DFT results

1. quartz-type GeO2, platinum incorporated on the germanium sublattice (PtGe): r2SCAN (remark: the spin is unsure) μ_Pt in the PAW sphere at defect charge state q = 0 0.96 μB, μ_Pt in the PAW sphere at defect charge state q = -1 0.56 μB, μ_Pt in the PAW sphere at defect charge state q = -3 0.60 μB